Calculated properties

PBEsol + defect scattering theory gives RhSi (rhodium monosilicide) (space group P213) (remark: not checked against measurements; only the initial slope, as a whole at.% may add far less) a vacancy resistivity per at.% of Si in excess of stoichiometry, dilute limit, for vacant Rh sites of 190 μΩ·cm.
r2SCAN predicts that an O atom (bonded to 1 Ga and 2 Zn; 2.67 Å from the defect) at an O vacancy holding one H (charge -1; as H on metal; the missing O was bonded to 2 In and 1 Zn; nearest metals Zn at 1.7 Å, In at 1.7 Å, In at 2.3 Å, Zn at 3.2 Å and In at 3.3 Å) in low-density a-InGaZnO4 model with ρ = 5.53 g·cm⁻³ (remark: such values missed their lab check; a learned potential made the glass; metals trap two of the electrons, and in HSE06 such forms are almost never as stable as charge +1) has a ¹⁷O NMR quadrupolar coupling parameter C_Q of 5.02 MHz and an asymmetry parameter of the nuclear quadrupole interaction of 0.38.
RPBE//rev-vdW-DF2 gives H2(ads) on O-precovered Ru(0001) with an O areal density of 11.8 × 10^14 cm⁻² (slab cell with a surface area of 1.02 nm²) (remark: a rough estimate, and no saddle) an energy cost of forcing the molecule through the layer, with respect to the gas of 0.54 eV.
HSE06 on r2SCAN geometries gives an O atom (bonded to 4 Ga; to 3 Ga without the defect; 2.76 Å from the defect) at an O vacancy (charge +2; the missing O was bonded to 3 Ga; nearest metals Ga at 1.7 Å, Ga at 2.0 Å, Ga at 2.0 Å, Ga at 3.0 Å and Ga at 3.5 Å) in amorphous Ga2O3 (remark: such values missed their lab check; a learned potential made the glass; includes a lasting rearrangement of the glass) a ¹⁷O NMR quadrupolar coupling parameter C_Q of -3.65 MHz.
r2SCAN on r2SCAN+rVV10 geometries predicts that reacted O2 (split into 2 × O (on W)) on uncovered (110) face of tungsten (surface coverage 0.88 nm⁻²) (remark: other products may be lower) has an electron work function (EWF) with adsorbate of 4.94 eV.
rev-vdW-DF2 predicts that the (10-12) surface of TaSi2 (space group P6422) (outer planes as cut: TaSi/Ta/TaSi/Si at depths of 0.0/0.5/0.9/1.3 Å) (remark: not checked against measurements) has a workfunction of 4.2 eV. Experiment gives TaSi2 (P6222) a work function of 4.71 eV (298 K).
transition-state theory on r2SCAN+rVV10 gives the reaction GeH4(g) → GeH3* + H* (dissociative adsorption) at the two atoms of one dimer (bare Si and bare Si) on otherwise H-covered Si(001)-2×1 (2.36 nm² cell) (remark: this method missed its lab check on barriers) a log k (base 10, s⁻¹) referenced to the adsorbed state, T = 800 °C of 10.7.
r2SCAN+rVV10 predicts that HfCl4 adsorbed on a full inhibitor layer of 3-hexyne (bound by hexyne → C6H9* + ½ H2; 3.3 per nm²), less one molecule per cell, on clean (110) facet of Mo (in-plane cell area 1.54 nm²) (remark: not checked against measurements; it binds more strongly between the inhibitors) has an adsorption energy for molecular (undissociated) adsorption, negative if favorable of -0.54 eV.
r2SCAN+rVV10 predicts that the reaction O-H* + HfCp2Cl2 → O-Hf(C5H5)2Cl* + HCl (HfCp2Cl2 = dichlorobis(cyclopentadienyl)hafnium) at a full inhibitor layer of acetic acid (bound by AcOH + OH* → C2H3O2* + H2O; 3.4 per nm²) on a-SiO2 (4.1 OH/nm²) (in-plane cell area 1.45 nm²) (remark: a spectator ligand has slipped on or left its metal; an unconfirmed saddle; one patch of a glass that a learned potential made; the slab has a lower form) has a TS bond length of the reacting H–Cl pair of 1.29 Å, a TS bond length of the reacting Hf–O pair of 2.11 Å, a TS bond length of the reacting O–H pair of 2.13 Å and a TS bond length of the reacting Hf–Cl pair of 3.92 Å.
r2SCAN+rVV10//rev-vdW-DF2 gives Ti(N(CH3)2)2Cl2 adsorbed on Si-terminated C54-TiSi2(111) precovered with 17.6 Si per nm² (slab cell with a surface area of 1.36 nm²) (remark: the same calculation in rev-vdW-DF2 missed its lab check on clean surfaces; the surface itself rearranges; the layer rearranges into a lower form than its reference; the layer has a lower arrangement that the search missed; the search may have missed a lower arrangement of the layer; it binds differently on the clean surface) a shift in adsorption energy vs. the clean surface (positive if weaker) of 1.02 eV.
HISS gives near-interface trivalent silicon (two Si back bonds, one O back bond), HfO2 on Si(001) (0.6 Å into the Si from interface 2, the lower (001) face of Si against HfO2, total charge +1, reaction: Si-H + H in a bond of the channel → bare Si + H2) (remark: one path at one site in one model; the same calculation in HSE06 missed its lab check) an initial-state energy EIS referenced to an isolated neutral DB, H2(g) and a hole at the silicon valence band edge of -0.95 eV, a transition-state energy relative to the isolated neutral dangling bond, gas-phase H2 and a hole at the Si valence-band maximum of 0.31 eV and an E_final − [E(isolated DB⁰) + E(H2, gas) + E(h⁺ at Si VBM)] of -0.51 eV.
rev-vdW-DF2 gives an ordered monolayer of the phosphonic acid C18H39O3P (R-PO(OH)2 → RPO3H* + ½ H2, R = octadecyl) on clean Ta(110) single-crystal surface (coverage 5.21 molecules nm⁻², 2 per surface cell) (remark: this kind of calculation missed its lab check) a height of the monolayer's topmost atom above that of the uncoated surface, excluding hydrogen atoms of 24.3 Å.
r2SCAN predicts that a Zn atom (bonded to 4 O; 3.87 Å from the defect) at an O vacancy (charge +2; the missing O was bonded to 1 In and 3 Zn; nearest metals Zn at 2.0 Å, Zn at 2.2 Å, Zn at 2.5 Å, In at 2.6 Å and Zn at 3.4 Å) in amorphous InZnO_x (In/Zn = 1/1) (remark: not checked against measurements; a learned potential made the glass; without the cell's charged background, about 0.2 eV higher per unit of positive charge; with the core hole its sign may differ) has an initial-state Zn 1s binding energy relative to the average for zinc in the defect-free film of 0.15 eV and a Zn 1s binding energy shift in the initial-state approximation, relative to the same atom without the defect of 0.09 eV.
DLPNO-CCSD(T)/CBS//B3LYP-D4 plus ωB97M-V/SMD solvation with no outer waters and a literature proton hydration energy gives the aqueous equilibrium [TaF3(OH)2(H2O)] ⇌ [TaOF3(OH)(H2O)]⁻ + H⁺ (remark: the same calculation in ωB97M-V/SMD missed its lab check; the method's mean absolute error on like measurements is 4.4 log units) a pKa (25 °C) of -3.5.
ωB97M-V//ωB97X-D3(BJ) gives the gas-phase protolysis IrCp(CO)2 + N2H4 → Ir(NH2NH)(CO)2 + CpH an Eckart-barrier tunneling enhancement factor at the highest saddle point at 100 °C of 1.1, an Eckart-barrier tunneling enhancement factor at the highest saddle point at 200 °C of 1, an Eckart-barrier tunneling enhancement factor at the highest saddle point at 300 °C of 1 and an Eckart-barrier tunneling enhancement factor at the highest saddle point at 400 °C of 1.
HSE06 + Boltzmann transport with a constant relaxation time predicts that CaBe2Ge2 (space group P4/nmm) (r2SCAN structure) (remark: the same calculation in r2SCAN missed its lab check on Hall coefficients for a constant mean free path; so anisotropic that a polycrystal's value can lie far from the mean) has an ordinary RH at 295 K (H ∥ a, low-field limit, negative if electron-like) of 4.88 ×10⁻¹⁰ m³/C, an ordinary Hall resistivity per unit field ρH/B at 295 K for weak B along c (negative for electron-like conduction) of 1.16 ×10⁻¹⁰ m³/C and a direction-averaged ordinary low-field Hall coefficient RH at 295 K (negative for electrons) of 3.64 ×10⁻¹⁰ m³/C.